Computed values

Formula; Space group; Case; Theory; Result; measured
B1 SrO; -; -2.4% equibiaxial strain in (110); HSE12s; calculated direct gap Eg,dir 4.993 eV; unstrained SrO (NaCl type, Fm-3m): smallest direct gap = 5.79 eV (single crystal, 2 K, direct gap at X point)
ScLiGaAl; Pmmm; -; DFT-PBEsol; V/N 16.8 Å³/atom; -
SrAg2Zn2; I4/mmm; -; DFT-r2SCAN; "near-Fermi-level density of states (DOS, window half-width ≈ 0.2 eV) 0.444 states/eV per atom; polarization-averaged intraband plasma energy 5.889 eV; in-plane Drude plasma frequency 6.003 eV; Drude ħω_p (c-axis component) 5.653 eV; direction-averaged resistivity scaling figure of merit (ρ0λ) 12.45 10⁻¹⁶ Ω m²; basal-plane ρλ 11.71 10⁻¹⁶ Ω m²"; -
Rb3CuI2; Immm; +1.5% biaxial strain in the (001) plane; DFT-HSE06; "maximum distance from Rb to its first-shell neighbors 3.759 Å; out-of-plane strain ε⊥ for the (001) orientation -1.156 %"; -